Q: What does PET-MAD-S 1.6 (machine-learned potential) give for AuNbCGe in R3m?
A: The minimum optical phonon frequency ω_min at the Γ point (imaginary modes negative) is 53.88 1/cm.

Task: estimate the PET-OMAD-S (machine-learned potential) result for PTaO4 in Cmmm ([010] axis strained uniaxially by +3%).
Answer: minimum optical phonon frequency ω_min at the Γ point (imaginary modes negative) 174.2 1/cm

Q: What does DFT-PBEsol give for tetragonal CsO2 ((001)-plane biaxial strain: +1%)?
A: The minimum optical phonon frequency ω_min at the Γ point (imaginary modes negative) is 118.1 1/cm.

Q: What does r2SCAN+rVV10 give for WMoTe4 in P-6m2 (at 1.5 GPa)?
A: The minimum optical phonon frequency ω_min at the Γ point (imaginary modes negative) is 27.41 1/cm.

Task: estimate the DFT (r2SCAN) result for GaP in R-3m.
Answer: minimum optical phonon frequency ω_min at the Γ point (imaginary modes negative) 81.89 1/cm

Q: What does r2SCAN+D3(BJ)-ATM give for MoSeTe in R3m?
A: The minimum optical phonon frequency ω_min at the Γ point (imaginary modes negative) is 139.9 1/cm, the direction-averaged optical dielectric constant is 14.46 and the orientationally averaged refractive index in the long-wavelength limit is 3.803.

Task: estimate the PET-OMat-S (machine-learned potential) result for Sc5Al3N8 in Pm.
Answer: minimum optical phonon frequency ω_min at the Γ point (imaginary modes negative) 146.1 1/cm

Q: What does GFN1-xTB (tight binding) give for dhcp Pd in P63/mmc (+3% (0001) biaxial strain, out-of-plane dimension fixed)?
A: The minimum optical phonon frequency ω_min at the Γ point (imaginary modes negative) is 30.27 1/cm.